Calculated properties

When Si:Zn (Fd-3m, 3.12 at.% substitutional, N_Zn = 1.5×10²¹ cm⁻³) (periodic array of neutral dopants, at the undoped r2SCAN lattice, no spin-orbit coupling) is calculated with DFT (r2SCAN) (remark: not checked against measurements), the doping shift ΔEv of the lowest-energy component of the split VB edge is -0.700 eV, the SW of the lowest VBM sublevel is 20 %, the energy shift upon doping of the second-lowest component of the split valence band maximum is 0.453 eV and the spectral weight of the second-lowest VBM-derived level is 77 %.
When MgZnO2 (Pmc21) with W on 3.12% of the Mg sites (6.6×10²⁰ cm⁻³) (ordered alloy, periodic array of neutral dopants, at the undoped r2SCAN lattice, site symmetry m, no spin-orbit coupling) is calculated with DFT (r2SCAN) (remark: not checked against measurements; another form is close in energy, and other methods may prefer it), the majority-spin VB edge shift (doped − undoped), lowest split level is -0.087 eV, the spectral weight w of the lowest-lying sublevel of the majority-spin valence-band edge is 31 %, the doping-induced shift of the second-lowest level of the split valence band edge (majority spin) is 0.032 eV and the spectral weight of the second-lowest-energy component of the split valence band maximum in the majority-spin channel is 57 %.
We ran TASK on r2SCAN geometries on 3C-SiC (F-43m) with Cd on 3.12% of the C sites (1.5×10²¹ cm⁻³) (periodic array of neutral dopants, at the undoped r2SCAN lattice, no spin-orbit coupling) (remark: not checked against measurements; its carriers are neither clearly free nor bound) and found that its majority-spin VB edge shift (doped − undoped), lowest split level is -0.292 eV, its spectral weight w of the lowest-lying sublevel of the majority-spin valence-band edge is 82 %, its doping-induced shift of the second-lowest level of the split valence band edge (majority spin) is 2.065 eV and its spectral weight of the second-lowest-energy component of the split valence band maximum in the majority-spin channel is 12 %.
We ran HSE06 on r2SCAN geometries on BP:O (F-43m, [O] = 2.7×10²¹ cm⁻³, 6.25% of the P sublattice) (periodic array of neutral dopants, at the undoped r2SCAN lattice, site symmetry 3m, no spin-orbit coupling) (remark: not checked against measurements) and found that its majority-spin VB edge shift (doped − undoped), lowest split level is -0.402 eV, its spectral weight w of the lowest-lying sublevel of the majority-spin valence-band edge is 16 %, its doping-induced shift of the second-lowest level of the split valence band edge (majority spin) is -0.250 eV, its spectral weight of the second-lowest-energy component of the split valence band maximum in the majority-spin channel is 58 %, its doping shift of level 3 (counted upward in energy) of the split VBM, majority spin is 0.506 eV and its percentage spectral weight of the third-lowest split VBM level, majority-spin channel is 14 %.
When InP (F-43m) with Hg on 3.12% of the In sites (6.1×10²⁰ cm⁻³) (periodic array of neutral dopants, at the undoped r2SCAN+rVV10 lattice, no spin-orbit coupling) is calculated with LAK on r2SCAN geometries (remark: not checked against measurements), the doping shift ΔEv of the lowest-energy component of the split VB edge is -0.553 eV, the SW of the lowest VBM sublevel is 8 %, the energy shift upon doping of the second-lowest component of the split valence band maximum is 0.130 eV and the spectral weight of the second-lowest VBM-derived level is 91 %.
We ran HSE06 on r2SCAN geometries on Si (Fd-3m) doped with 1.56 at.% substitutional Mg (7.7×10²⁰ cm⁻³) (periodic array of neutral dopants, at the undoped r2SCAN lattice, no spin-orbit coupling) (remark: not checked against measurements; its carriers are neither clearly free nor bound; the valence band edge is ill-defined) and found that its energy of the lowest minority-spin VBM-derived level relative to the undoped VBM is -0.330 eV, its minority-spin spectral weight of the lowest VBM sublevel is 56 %, its energy of the second-lowest minority-spin VBM-derived level relative to the undoped VBM is 0.734 eV and its host VBM character of the second-lowest VBM-derived minority-spin level is 42 %.
When Tl-substituted 4H-SiC (P63mc, dopant concentration 7.6×10²⁰ cm⁻³, 1.56% of Si positions) (periodic array of neutral dopants, site beside 4 C (hexagonal), at the undoped r2SCAN lattice, site symmetry 3m, no spin-orbit coupling) is calculated with LAK on r2SCAN geometries (remark: not checked against measurements; another form is close in energy, and other methods may prefer it; the valence band edge is ill-defined), the majority-spin VB edge shift (doped − undoped), lowest split level is -0.201 eV, the spectral weight w of the lowest-lying sublevel of the majority-spin valence-band edge is 42 %, the doping-induced shift of the second-lowest level of the split valence band edge (majority spin) is 0.154 eV and the spectral weight of the second-lowest-energy component of the split valence band maximum in the majority-spin channel is 55 %.
We ran DFT (r2SCAN) on Zn2SnO4 (P4122) with 6.25% Cl substitution for O (3.1×10²¹ cm⁻³) (periodic array of neutral dopants, site beside 3 Zn and 1 Sn, at the undoped r2SCAN lattice, no spin-orbit coupling) (remark: not checked against measurements) and found that its doping shift ΔEv of the lowest-energy component of the split VB edge is -0.242 eV, its SW of the lowest VBM sublevel is 15 %, its energy shift upon doping of the second-lowest component of the split valence band maximum is -0.164 eV, its spectral weight of the second-lowest VBM-derived level is 8 %, its shift on doping of the third-lowest level of the split valence band edge is -0.105 eV and its spectral weight of the third-lowest split valence-band-edge level is 28 %.
We ran LAK on r2SCAN geometries on cubic SrTiO3 (Pm-3m) with Mo/(Mo+Ti) = 12.5% (2.1×10²¹ cm⁻³) (periodic array of neutral dopants, at the undoped r2SCAN lattice, no spin-orbit coupling) (remark: not checked against measurements; its carriers are neither clearly free nor bound) and found that its majority-spin VB edge shift (doped − undoped), lowest split level is -0.226 eV, its spectral weight w of the lowest-lying sublevel of the majority-spin valence-band edge is 18 %, its doping-induced shift of the second-lowest level of the split valence band edge (majority spin) is -0.082 eV and its spectral weight of the second-lowest-energy component of the split valence band maximum in the majority-spin channel is 81 %.
When Zn2SnO4 (P4122) with Ge on 25% of the Sn sites (3.1×10²¹ cm⁻³) (periodic array of neutral dopants, at the undoped r2SCAN lattice, no spin-orbit coupling) is calculated with HSE06 on r2SCAN geometries (remark: not checked against measurements), the doping shift ΔEv of the lowest-energy component of the split VB edge is 0.027 eV, the SW of the lowest VBM sublevel is 77 %, the energy shift upon doping of the second-lowest component of the split valence band maximum is 0.122 eV and the spectral weight of the second-lowest VBM-derived level is 19 %.
We ran TASK on r2SCAN geometries on Ga-doped MgZnO2 (Pmc2₁) with 3.12% of the Mg sites replaced by Ga (6.6×10²⁰ cm⁻³) (ordered alloy, periodic array of neutral dopants, at the undoped r2SCAN lattice, no spin-orbit coupling) (remark: not checked against measurements) and found that its doping shift ΔEv of the lowest-energy component of the split VB edge is -0.046 eV, its SW of the lowest VBM sublevel is 26 %, its energy shift upon doping of the second-lowest component of the split valence band maximum is 0.008 eV and its spectral weight of the second-lowest VBM-derived level is 67 %.
When Zn2SnO4 (P4122) with 6.25% Hf substitution for Zn (1.5×10²¹ cm⁻³) (periodic array of neutral dopants, site beside 6 O, at the undoped r2SCAN lattice, site symmetry 2, no spin-orbit coupling) is calculated with TASK on r2SCAN geometries (remark: not checked against measurements; another form is close in energy, and other methods may prefer it), the doping shift ΔEv of the lowest-energy component of the split VB edge is -0.453 eV, the SW of the lowest VBM sublevel is 11 %, the energy shift upon doping of the second-lowest component of the split valence band maximum is -0.118 eV, the spectral weight of the second-lowest VBM-derived level is 45 %, the shift on doping of the third-lowest level of the split valence band edge is 0.038 eV and the spectral weight of the third-lowest split valence-band-edge level is 28 %.
We ran LAK on r2SCAN+rVV10 geometries on 2H-MoTe2 (P63/mmc) with N on 2.08% of the Te sites (5.4×10²⁰ cm⁻³) (bulk layered crystal, periodic array of neutral dopants, at the undoped r2SCAN+rVV10 lattice, no spin-orbit coupling) (remark: not checked against measurements; its carriers are neither clearly free nor bound; the valence band edge is ill-defined) and found that its energy of the lowest minority-spin VBM-derived level relative to the undoped VBM is -0.254 eV, its minority-spin spectral weight of the lowest VBM sublevel is 44 %, its energy of the second-lowest minority-spin VBM-derived level relative to the undoped VBM is 0.360 eV and its host VBM character of the second-lowest VBM-derived minority-spin level is 48 %.
We ran LAK on r2SCAN geometries on ZnO (P63mc) with Lu on 1.39% of the Zn sites (5.9×10²⁰ cm⁻³) (periodic array of neutral dopants, at the undoped r2SCAN lattice, no spin-orbit coupling) (remark: not checked against measurements) and found that its doping shift ΔEv of the lowest-energy component of the split VB edge is -0.265 eV, its SW of the lowest VBM sublevel is 11 %, its energy shift upon doping of the second-lowest component of the split valence band maximum is 0.013 eV and its spectral weight of the second-lowest VBM-derived level is 84 %.
We ran HSE06 on r2SCAN geometries on In2O3 (Ia-3) with Mn on 3.12% of the In sites (9.5×10²⁰ cm⁻³) (periodic array of neutral dopants, site beside 6 O, at the undoped r2SCAN lattice, site symmetry 2, no spin-orbit coupling) (remark: not checked against measurements; another form is close in energy, and other methods may prefer it) and found that its majority-spin VB edge shift (doped − undoped), lowest split level is -0.066 eV, its spectral weight w of the lowest-lying sublevel of the majority-spin valence-band edge is 27 %, its doping-induced shift of the second-lowest level of the split valence band edge (majority spin) is 0.063 eV and its spectral weight of the second-lowest-energy component of the split valence band maximum in the majority-spin channel is 66 %.
When cubic BN (F-43m) with C on 1.56% of the B sites (1.3×10²¹ cm⁻³) (periodic array of neutral dopants, at the undoped r2SCAN lattice, site symmetry 3m, no spin-orbit coupling) is calculated with DFT (r2SCAN) (remark: not checked against measurements), the energy of the lowest minority-spin VBM-derived level relative to the undoped VBM is -0.415 eV, the minority-spin spectral weight of the lowest VBM sublevel is 13 %, the energy of the second-lowest minority-spin VBM-derived level relative to the undoped VBM is -0.027 eV, the host VBM character of the second-lowest VBM-derived minority-spin level is 66 %, the minority-spin shift upon doping of the 3rd-lowest valence-band-edge sublevel is 0.400 eV and the spectral weight of the third-lowest split valence-band-edge level in the minority-spin channel is 19 %.
We ran HSE06 on r2SCAN geometries on Zn2SnO4 (P4122) with Ga on 6.25% of the Zn sites (1.5×10²¹ cm⁻³) (periodic array of neutral dopants, site beside 6 O, at the undoped r2SCAN lattice, site symmetry 2, no spin-orbit coupling) (remark: not checked against measurements; another form is close in energy, and other methods may prefer it) and found that its doping shift ΔEv of the lowest-energy component of the split VB edge is -0.369 eV, its SW of the lowest VBM sublevel is 14 %, its energy shift upon doping of the second-lowest component of the split valence band maximum is -0.051 eV, its spectral weight of the second-lowest VBM-derived level is 49 %, its shift on doping of the third-lowest level of the split valence band edge is 0.028 eV and its spectral weight of the third-lowest split valence-band-edge level is 26 %.
We ran HSE06 on r2SCAN geometries on Mo-doped MgZnO2 (Pmc2₁), 12.5% Mo_Mg, 2.6×10²¹ cm⁻³ (ordered alloy, periodic array of neutral dopants, at the undoped r2SCAN lattice, site symmetry 1, no spin-orbit coupling) (remark: not checked against measurements; the host is distorted throughout the cell; another form is close in energy, and other methods may prefer it) and found that its energy of the lowest minority-spin VBM-derived level relative to the undoped VBM is -0.448 eV, its minority-spin spectral weight of the lowest VBM sublevel is 14 %, its energy of the second-lowest minority-spin VBM-derived level relative to the undoped VBM is 0.056 eV and its host VBM character of the second-lowest VBM-derived minority-spin level is 54 %.
We ran TASK on r2SCAN geometries on cubic BN (F-43m) with Si/(Si+N) = 1.56% (1.3×10²¹ cm⁻³) (periodic array of neutral dopants, at the undoped r2SCAN lattice, site symmetry 3m, no spin-orbit coupling) (remark: not checked against measurements; another form is close in energy, and other methods may prefer it) and found that its majority-spin VB edge shift (doped − undoped), lowest split level is -0.192 eV, its spectral weight w of the lowest-lying sublevel of the majority-spin valence-band edge is 82 %, its doping-induced shift of the second-lowest level of the split valence band edge (majority spin) is 1.704 eV and its spectral weight of the second-lowest-energy component of the split valence band maximum in the majority-spin channel is 9 %.
When 2H-MoTe2:As (P63/mmc, 6.25% Te-site substitution, [As] = 1.6×10²¹ cm⁻³) (bulk layered crystal, periodic array of neutral dopants, at the undoped r2SCAN+rVV10 lattice, no spin-orbit coupling) is calculated with LAK on r2SCAN+rVV10 geometries (remark: not checked against measurements; its carriers are neither clearly free nor bound; the valence band edge is ill-defined), the doping shift ΔEv of the lowest-energy component of the split VB edge is -0.386 eV, the SW of the lowest VBM sublevel is 34 %, the energy shift upon doping of the second-lowest component of the split valence band maximum is 0.440 eV and the spectral weight of the second-lowest VBM-derived level is 61 %.
When Ce-doped MgZnO2 (Pmc2₁) with 3.12% of the Mg sites replaced by Ce (6.6×10²⁰ cm⁻³) (ordered alloy, periodic array of neutral dopants, at the undoped r2SCAN lattice, no spin-orbit coupling) is calculated with TASK on r2SCAN geometries (remark: not checked against measurements), the energy of the lowest minority-spin VBM-derived level relative to the undoped VBM is -0.035 eV, the minority-spin spectral weight of the lowest VBM sublevel is 31 %, the energy of the second-lowest minority-spin VBM-derived level relative to the undoped VBM is 0.006 eV and the host VBM character of the second-lowest VBM-derived minority-spin level is 59 %.
When diamond (Fd-3m) with Ge on 3.12% of the C sites (5.5×10²¹ cm⁻³) (periodic array of neutral dopants, at the undoped r2SCAN lattice, no spin-orbit coupling) is calculated with LAK on r2SCAN geometries (remark: not checked against measurements), the doping shift ΔEv of the lowest-energy component of the split VB edge is -2.004 eV, the SW of the lowest VBM sublevel is 10 %, the energy shift upon doping of the second-lowest component of the split valence band maximum is 0.384 eV and the spectral weight of the second-lowest VBM-derived level is 84 %.
When AlAs:Si (F-43m, [Si] = 1.4×10²¹ cm⁻³, 6.25% of the As sublattice) (periodic array of neutral dopants, at the undoped r2SCAN lattice, no spin-orbit coupling) is calculated with LAK on r2SCAN geometries (remark: not checked against measurements), the doping shift ΔEv of the lowest-energy component of the split VB edge is -0.506 eV, the SW of the lowest VBM sublevel is 14 %, the energy shift upon doping of the second-lowest component of the split valence band maximum is 0.254 eV and the spectral weight of the second-lowest VBM-derived level is 85 %.
We ran TASK on r2SCAN geometries on R3m-structured InGaZnO4 with 7.7×10²⁰ I atoms per cubic centimeter in place of 1.56% of its O atoms (crystal with Ga and Zn in separate layers, periodic array of neutral dopants, site beside 1 Ga and 3 Zn, at the undoped r2SCAN lattice, no spin-orbit coupling) (remark: not checked against measurements) and found that its doping shift ΔEv of the lowest-energy component of the split VB edge is -0.243 eV, its SW of the lowest VBM sublevel is 14 %, its energy shift upon doping of the second-lowest component of the split valence band maximum is -0.033 eV and its spectral weight of the second-lowest VBM-derived level is 70 %.